At the GGA-PBEsol level, TbRh2B2C [I4/mmm, #139] shows a density of states within about 0.2 eV of the Fermi level of 1.248 states/eV per atom, a spin polarisation near the Fermi level of -74.99 % and a largest spin moment on one atom of 5.891 μB.
According to GAM, Ti2CoCu [P4mm] has a density of states within about 0.4 eV of the Fermi level of 0.979 states/eV per atom, a spin polarisation near the Fermi level of -13.09 % and a largest spin moment on one atom of 1.469 μB.
According to MGGAC, a gold-for-magnesium substitution (Au_{Mg}) in Ba2MgMoO6 [Fm-3m, #225] (substituted fraction x = 1/4) (remark: doubtful) has a net spin moment of the cell of 1 μB and a largest spin moment on one atom of 0.564 μB.
According to r²SCAN+D3(BJ), LuSb5TeO12 [P1] has a formation energy of -1.71 eV/atom.
At the r²SCAN+rVV10 level, CsRbCaH4 [Cmcm, #63] shows a mean electron effective mass of 0.81 m_e.
At the PBEsol+D3 level, a neutral Ga-on-Al antisite (9-fold site) in Ca2GaAl2 [C2/m] (30-atom cell, from the pure elements) (remark: doubtful: it includes the strain energy of another functional's geometry) shows a formation energy of -0.55 eV.
At the r²SCAN level, Fe2Pd4SeS3 [Cm, #8] (remark: doubtful: it includes the strain energy of another functional's geometry) shows a formation energy of -0.24 eV/atom.
At the BEEF-vdW level, a silicon-for-gallium substitution (Si_{Ga}) (site 1 of 3) in Sr2Ir3PtGa4 [P-4m2, #115] (substituted fraction x = 1/16) shows a density of states within about 0.4 eV of the Fermi level of 0.390 states/eV per atom.